First-principles data

reaction MoO2I2(g) + H2(g) → Mo(s) + O2(g) + 2 HI(g) / optB88-vdW//rev-vdW-DF2 (remark: this method missed its lab check, putting depositions too far uphill) / electronic contribution to the reaction energy 5.68 eV / reaction free energy ΔG(T = 200 °C, pi = 1 bar for each gas) 4.97 eV / reaction free energy ΔG(T = 300 °C, pi = 1 bar for each gas) 4.83 eV / reaction free energy ΔG(T = 400 °C, pi = 1 bar for each gas) 4.70 eV